r2SCAN predicts that AlMnPt2 (P4/mmm) (remark: not the ground state) has a lowest optical phonon at the zone centre (negative if imaginary) of 74.20 cm⁻¹.
PET-OMat-S (machine-learned potential) predicts that AuSiY (P-62m) has a lowest optical phonon at the zone centre (negative if imaginary) of 46.95 cm⁻¹.
MACE-MPA-0 (machine-learned potential) gives half-Heusler GeNiTi a lowest optical phonon at the zone centre (negative if imaginary) of 219.0 cm⁻¹.
MACE-MPA-0 (machine-learned potential) gives Ca2O3Zn (Immm) a lowest optical phonon at the zone centre (negative if imaginary) of -120.8 cm⁻¹.
PET-OMat-S (machine-learned potential) predicts that CdHg4S2Se3 (I-4m2) has a lowest optical phonon at the zone centre (negative if imaginary) of 19.75 cm⁻¹.
PBEsol gives C2Nb4PSn (P-6m2) a lowest optical phonon at the zone centre (negative if imaginary) of 86.62 cm⁻¹.
PET-MAD-S 1.6 (machine-learned potential) predicts that Al5AsPSb3 (Imm2) has a lowest optical phonon at the zone centre (negative if imaginary) of 56.89 cm⁻¹.
PBEsol gives BrCl5Cs2Os (I4mm) a lowest optical phonon at the zone centre (negative if imaginary) of 45.94 cm⁻¹.
PET-MAD-S 1.6 (machine-learned potential) predicts that FrGaP (Immm) has a lowest optical phonon at the zone centre (negative if imaginary) of 31.97 cm⁻¹.
EAM (force field) gives MoTa8 (I4/mmm) a lowest optical phonon at the zone centre (negative if imaginary) of 66.69 cm⁻¹.
PET-OMat-S (machine-learned potential) gives Ag2LaMg (P6_3/mmc) a lowest optical phonon at the zone centre (negative if imaginary) of 54.25 cm⁻¹.
PET-MAD-S 1.6 (machine-learned potential) predicts that Cu2PdTi2 (P4/nmm) has a lowest optical phonon at the zone centre (negative if imaginary) of 68.14 cm⁻¹.